Simulation summary

Within r²SCAN, a Ga-for-Al substitution neighboring an O vacancy in sapphire (Al$_2$O$_3$) (net spin 1 μB at charge -1 and 0 μB at charge -2) (remark: this method missed its lab check) is found to have a transition level ε(-2/-1) measured from the VBM of 6.60 eV and a transition level ε(-2/-1) measured down from the CBM of 0.55 eV. An In atom (bonded to 6 O; 3.89 Å from the defect) at interstitial H (charge -1; as a hydroxyl; nearest metals Ga at 2.5 Å, In at 2.7 Å, In at 2.9 Å, In at 2.9 Å and In at 2.9 Å) in a-In–Ga–Zn–O with cation ratio In:Ga:Zn = 10:1:1 was studied in r²SCAN (remark: such values missed their lab check, which had only other elements; a learned potential made the glass; metals trap two of the electrons, and in HSE06 such forms are almost never as stable as charge +1), where its indium-115 quadrupolar coupling C_Q equals -152 MHz and its η (EFG) equals 0.78. Within r2SCAN+rVV10, the reaction Al-O-H* + LaCp3 → Al-O-La(C5H5)2* + CpH (next cycle's ligand exchange; following O-H* + AlMe3 → O-AlMe2* + CH4 and then O-AlMe2* + H2O → O-AlMe(OH)* + CH4 and then O-AlMe(OH)* + H2O → O-Al(OH)2* + CH4; the grafted Al is bonded to one O and one OH of the surface) on α-cristobalite SiO$_2$(101) surface with 4.9 single silanol groups/nm² (1.63 nm² cell) (remark: the reference surface relaxed to a lower form; the starting fragment isn't quite the equation's) is found to have a vacuum-aligned highest occupied eigenvalue of the slab in the final state without any gas-phase product of -5.78 eV, an E$_{LUMO}$ of the reacted slab vs. vacuum (any gas-phase product removed) of -1.96 eV and a post-step minus pre-step surface dipole moment per cell (outward positive, any released gas excluded) of 0.51 e Å. Within r2SCAN on HSE06 geometries, a Co-for-Ti substitution in rutile (TiO$_2$) (charge +2, spin 3/2, about Cs symmetry, nucleus: O with 1 Co at 1.83 Å and 2 Ti at 2.17 to 2.20 Å, with the most spin, mean of 2 alike) (remark: a lower, rearranged state exists) is found to have a ¹⁷O quadrupole coupling constant of -7.05 MHz and a net unpaired spin inside the atomic Voronoi polyhedron of 0.636 electrons. Within HSE06 (partly with r2SCAN force constants) + T-matrix and Boltzmann transport, interstitial Mg in m-HfO$_2$ (charge +2, no free-carrier scattering, averaged over directions) (remark: the same calculation in r2SCAN missed its lab check on dopants that give free carriers; the defect's scattering is probably a little low; the host's anharmonic force constants fit less well than usual) is found to have a number density of defects degrading the 300 K lattice thermal conductivity by 10% of 4.7e+19 cm⁻³ and a number density of defects degrading the 300 K lattice thermal conductivity by 50% of 7.9e+20 cm⁻³. An O atom (bonded to 1 In, 1 Ga and 2 Zn; 3.69 Å from the defect) at an O vacancy holding two H (charge +2; as one H on metal and a hydroxyl; the missing O was bonded to 4 In; nearest metals In at 2.2 Å, In at 2.2 Å, In at 2.5 Å, Zn at 3.0 Å and In at 3.1 Å) in a-In–Ga–Zn–O with cation ratio In:Ga:Zn = 2:1:3 was studied in LAK on r2SCAN geometries (remark: such values missed their lab check; a learned potential made the glass; includes a lasting rearrangement of the glass), where its ¹⁷O quadrupolar coupling constant C_Q equals 1.36 MHz. Within DD-PBE0 on HSE06 geometries, Cl on O's site next to Ta on Zr's site in monoclinic ZrO2 [P21/c] (charge -1, spin 1/2, on the O site with 3 Zr at a mean 2.09 Å, about C1 symmetry, nucleus: O with 3 Zr at 2.04 to 2.15 Å, 3.44 Å from the atom with the most spin) (remark: this charge is never the stable one; the sign means little, as η is near 1) is found to have a ¹⁷O quadrupole coupling constant of -0.58 MHz. Within r2SCAN molecular dynamics, one impact of a neutral 35 eV Ar atom on F-modified Si(100) (13.5 F nm⁻² added to the bare p(2×2) buckled-dimer reconstruction) (incident along the normal, on a line that passes 0.72 Å from F 1.0 Å above the top and 1.81 Å from Si 0.2 Å below the top, slab at 0 K, depths below the host's highest atom, negative above it) (remark: one trajectory, not a mean) is found to have a rise in potential energy 1 fs into the simulation of -0.01 eV, a rise in potential energy 6 fs into the simulation of 0.11 eV, a rise in potential energy 11 fs into the simulation of 1.56 eV, a rise in potential energy 16.4 fs into the simulation of 8.76 eV, a rise in potential energy 18.8 fs into the simulation of 11.65 eV and a rise in potential energy 23.3 fs into the simulation of 11.98 eV.